DFT results

r2SCAN meta-GGA gives rhombohedral Ag11Mg11Fe3AlO3F39 [R3] a magnetisation with spins free to turn of 0.00 T and a net moment per magnetic atom with spins free to turn of 0.00 μB.